a-InGaZnO$_4$ (6.9 OH/nm²), surface Ga atom (bonded to H and 3 O; 1.0 Å below the adsorbate-free surface's top heavy atom) beside reacted SiH(NMe2)3 (split into C6H18N3Si (on O) and H (on Ga)), θ = 0.86 nm⁻² by r²SCAN ΔSCF on r²SCAN+rVV10 geometries (remark: its lab check passed, but had no case like this; one small patch, and a learned potential made the glass; the surface is metastable, as it has a lower form; other products may be lower) → core-level Ga 2p3/2 binding-energy shift (relative to the substrate's own line) 0.25 eV, initial-state part of the Ga 2p3/2 shift (relative to the substrate's own line) 0.06 eV, final-state (screening) part of the Ga 2p3/2 shift (relative to the substrate's own line) 0.19 eV